We ran r²SCAN+rVV10 on the reaction O-H* + O-Hf(NEtMe)3* → (O)2Hf(NEtMe)2* + HNEtMe (later ligand exchange; following O-H* + Hf(NEtMe)4 → O-Hf(NEtMe)3* + HNEtMe; the grafted Hf is bonded to two O and one OH of the surface) on hydroxylated monoclinic ZrO2(001) with 7.5×10¹⁴ cm⁻² bridging OH groups (in-plane supercell area 1.07 nm²) (remark: this method missed its lab check on barriers) and found that its activation energy is 0.42 eV, its reverse reaction barrier relative to the adsorbed product state is 1.31 eV and its overall reaction barrier, maximum energy rise from any state to a subsequent state, including product desorption is 1.35 eV.

When the reaction O-Si(SiCl3)Cl2* + H2O → O-Si(SiCl3)Cl(OH)* + HCl (co-reactant's ligand exchange; following O-H* + Si2Cl6 → O-Si(SiCl3)Cl2* + HCl; the grafted Si is bonded to one O of the surface; SiCl3 = trichlorosilyl) on non-crystalline SiO2 with 4.1 surface OH per nm² (in-plane supercell area 1.45 nm²) is calculated with ωB97M-V//r²SCAN+rVV10 with a CCSD(T) cluster correction (remark: r2SCAN+rVV10 missed its lab check on barriers; a higher saddle may lie on the way; one patch of a glass that a learned potential made), the forward reaction barrier from the adsorbed state is 0.76 eV, the energy of the transition state above the separated reactants is 0.27 eV and the reverse reaction barrier relative to the adsorbed product state is 0.76 eV.

When the etch step *ReO3 + *Cl → ReO3Cl(g) (the Re is an adatom, and takes Cl from the terrace) on Re(0001) with 3.8 Cl per nm² on its terrace (1.05 nm² cell) is calculated with rev-vdW-DF2//r²SCAN+rVV10 (remark: not checked against measurements; a higher saddle may lie on the way; other bonds change too), the activation energy is 1.54 eV, the activation energy of the reverse reaction, measured from the adsorbed products is 1.29 eV and the overall activation energy with desorption included, taken as the largest climb from any state to a later one is 3.79 eV.

We ran HSE06-D3(BJ)//r²SCAN+rVV10 on the reaction N-H* + SiH2(NEt2)2 → N-SiH(NEt2)2* + H2 (SiH2(NEt2)2 = bis(diethylamino)silane) on a-Si3N4 with 4.3 NH2/nm² and 4.3 NH/nm² (in-plane cell area 2.33 nm²) (remark: r2SCAN+rVV10 missed its lab check on barriers; its edge-sharing tetrahedra may be unusually reactive; one patch of a glass that a learned potential made; the slab has a lower form) and found that its transition-state energy relative to the adsorbed state is 1.39 eV and its saddle-point energy relative to the isolated reactants is 0.38 eV.

When the etch step *HfF + HF(g) → *HfF-F + H (on 1 O) (HF splitting its H-F bond; once the site has reacted with 1 HF) on a-HfO2 surface, no adsorbates (1.19 nm² slab cell) is calculated with HSE06-D3(BJ)//r²SCAN+rVV10 (remark: not checked against measurements; one patch of a glass that a learned potential made), the intrinsic barrier from the adsorbed state is 0.43 eV, the ΔETS (relative to the separated reactants) is -0.09 eV and the reverse activation energy is 0.28 eV.

When the reaction Si(SiH3)4(g) → Si(SiH3)3* + SiH3* (dissociative adsorption) at the two atoms of one dimer (bare Si and bare Si) on otherwise passivated Si(001)-(2×1):Cl surface (A_cell = 2.36 nm²) is calculated with HSE06-D3(BJ)//r²SCAN+rVV10 (remark: r2SCAN+rVV10 missed its lab check on barriers), the barrier height ΔE‡ referenced to the adsorbed reactant state is 1.16 eV, the ΔETS (vs. separated reactants) is -0.24 eV, the reverse activation energy is 2.11 eV and the overall kinetic barrier (largest E_later − E_earlier over all pairs of states) is 1.16 eV.

When the etch step (*Ge)GeI3 → *GeI + GeI2(g) (GeI2 leaving) on Ge(111), with one H on each top Ge atom (1.25 nm² cell) is calculated with HSE06-D3(BJ)//r²SCAN+rVV10 (remark: r2SCAN+rVV10 missed its lab check on barriers), the activation energy is 1.00 eV, the activation energy of the reverse reaction starting from the adsorbed products is 0.64 eV and the effective barrier (largest energy rise from an earlier to a later state along the pathway, including desorption) is 1.27 eV.

We ran HSE06-D3(BJ)//r²SCAN+rVV10 on the reaction Ru(dmpd)2 → C14H21Ru* + H* (by C-H scission; Ru(dmpd)2 = bis(2,4-dimethylpentadienyl)ruthenium) on native oxide of tungsten, modeled as amorphous WO3 with 4.1 OH per nm² (in-plane cell area 1.46 nm²) (remark: r2SCAN+rVV10 missed its lab check on barriers; a higher saddle may lie on the way; an unconfirmed saddle; one patch of a glass that a learned potential made) and found that its transition-state energy relative to the adsorbed state is 2.02 eV.

We ran rev-vdW-DF2//r²SCAN+rVV10 on the reaction GeH4(g) → GeH3* + H* (dissociative adsorption; GeH3 goes to the Ga rest atom and H to the Ga adatom) at an adatom and the nearest rest atom (bare Ga and bare Ga) on clean GaN(0001)-2×2 with Ga adatoms (1.05 nm² cell) (remark: r2SCAN+rVV10 missed its lab check on barriers) and found that its forward reaction barrier from the adsorbed state is 0.54 eV, its energy of the transition state above the separated reactants is 0.10 eV, its reverse activation energy is 1.60 eV and its overall kinetic barrier (largest cumulative energy climb between any state and a later one) is 0.54 eV.

When the reaction AlMe3 → C3H8Al* + H* (by C-H scission; AlMe3 = trimethylaluminium) on clean Mo(110) (in-plane cell area 1.12 nm²) is calculated with r²SCAN+rVV10 (remark: this method missed its lab check on barriers; a lower path may exist; a lower, reacted state exists), the transition-state energy relative to the adsorbed state is 0.53 eV.

We ran optB88-vdW//r²SCAN+rVV10 on the reaction MoF5* + H2 → MoHF4* + HF on NH2/NH3-terminated AlN(0001) (75%/25% of top-layer Al sites) after N-H* + MoF6 → N-MoF5* + HF (in-plane cell area 1.00 nm²) (remark: not checked against measurements; a lower path may exist; the polar slab has an unscreened field; the precursor's own reaction is doubtful; the reference surface relaxed to a lower form) and found that its transition-state energy relative to the adsorbed state is 1.36 eV and its saddle-point energy relative to the isolated reactants is 1.25 eV.

We ran rev-vdW-DF2//r²SCAN+rVV10 on the reaction CH3* + H* → CH4(g) (recombinative desorption) at the two atoms of the upper terrace's last dimer (Ge-CH3 and Ge-H) on otherwise clean silicon (001) surface with (2×1) terraces separated by rebonded SB steps (in-plane supercell area 4.73 nm²) (remark: r2SCAN+rVV10 missed its lab check on barriers; a higher saddle may lie on the way; other bonds change too; the steps were kept buckled, though a level form with spins is lower in some methods; the surface rearranged as it relaxed) and found that its activation energy is 1.98 eV.

When the etch step CH3Cl(g) → CH3 (on 1 O) + Cl (on 1 Ti) (CH3Cl breaking its C-Cl bond) on unmodified anatase TiO2(001) (1.28 nm² slab cell) is calculated with HSE06-D3(BJ)//r²SCAN+rVV10 (remark: not checked against measurements), the intrinsic barrier from the adsorbed state is 0.87 eV, the ΔETS (relative to the separated reactants) is 0.24 eV and the reverse activation energy is 1.89 eV.

When the etch step *AlCl + *Cl → AlCl2(g) (the Al is an adatom, and takes Cl from the terrace) on (110) surface of NiAl with 4.3 terrace Cl per nm² (0.92 nm² slab cell) is calculated with r²SCAN+rVV10 (remark: not checked against measurements; a higher saddle may lie on the way), the activation energy is 0.13 eV and the activation energy of the reverse reaction, measured from the adsorbed products is 0.51 eV.

When the ligand transfer F* + BCl3 → Cl* + BFCl2, which hands Cl to a top Zr atom (originally bonded to 6 F; already with 2 Cl in place of as many F) on β-ZrF4(100) (1.54 nm² cell) is calculated with rev-vdW-DF2//r²SCAN+rVV10 (remark: r2SCAN+rVV10 missed its lab check on barriers), the intrinsic barrier from the adsorbed state is 0.84 eV, the ΔETS (relative to the separated reactants) is 0.49 eV and the reverse barrier from an intermediate is 0.15 eV.

We ran r²SCAN+rVV10 on the etch step (*NH)(*O)SiF2 + HCl(g) → (*O)SiClF2···*NH2 (HCl adding across the Si-N back bond; once the site has reacted with 1 HF) on amorphous Si2N2O terminated with 1.7 NH2, 3.4 OH and 3.4 NH groups per nm² (reaction at the Si initially bound to F, F, O and N at 1.58, 1.60, 1.62 and 1.68 Å, respectively, 1.18 nm² slab cell) (remark: this method missed its lab check on barriers; a higher saddle may lie on the way; a lower path may exist; its edge-sharing tetrahedra may be unusually reactive; one patch of a glass that a learned potential made; one site of one small amorphous model; other bonds change too; the saddle covers only a later part of the step; the surface is metastable, as it has a lower form) and found that its kinetic barrier from the starting point of the reaction pathway is 0.69 eV and its ΔETS vs. isolated reactants is -0.14 eV.